Simulation summary

| Crystal | Space group | Case | Theory | Substitutional energy [eV] |
|---|---|---|---|---|
| ordered In0.75Ga0.25P | #160 | Si_P defect (site 4 of 8), 1 in 24 | r2SCAN | 2.01 |